First-principles data

We ran DFT (PBEsol) on MgAgY (space group P-62m, no. 189) and found that its elastic tensor component C33 is 76.12 GPa, its elastic tensor component C44 is 21.85 GPa, its Poisson's ratio νH in the Hill approximation is 0.363, its aggregate compressional wave velocity VP is 3.821 km/s, its polycrystalline transverse sound velocity is 1.774 km/s and its Debye temperature ΘD from the average sound velocity is 210.3 K.
When HfTi2MoSi8 (space group Pm) is calculated with rVV10, the average DOS within approximately ±0.4 eV of the Fermi level is 0.436 states/eV per atom.
We ran DFT-LDA on SnSiGe2 (space group P3m1) (at 6 GPa) and found that its atomic volume is 22.0 A^3/atom.
When a sheet of MoS2 (+3.6% biaxial strain in its plane) is calculated with DFT-LDA (remark: without LO-TO splitting), the ω_max(Γ) is 460 cm^-1.
When MoW4 (space group R-3m, no. 166) ((0001) biaxial strain, ε = +2%) is calculated with EAM (force field) (remark: without LO-TO splitting), the ω_max(Γ) is 254 cm^-1.
We ran PET-OMat-S (machine-learned potential) on ScSbO4 (space group Cmmm, no. 65) (shear strain of +3.6% between the [001] and [010] directions) and found that its ΔE vs. the undeformed cell is 3.621 meV per atom and its shear stress is 2.627 GPa.
We ran DFT (PBE) on NiFe3B4 (space group Pm, no. 6) ((010) biaxial strain, ε = +1.6%) and found that its longest Fe bond length in the first coordination shell is 2.209 angstrom and its perpendicular strain ε⊥ along the (010) normal is -1.433 %.
We ran MACE-MPA-0 (machine-learned potential) on Ge3Si3N8 (space group C2, no. 5) (remark: without LO-TO splitting) and found that its ω_max(Γ) is 890 cm^-1.